Task: estimate the r2SCAN+SOC result for the (11-20) surface of KLaSSe (space group R3m) (4.3 Å film).
Answer: electron affinity χ 1.75 eV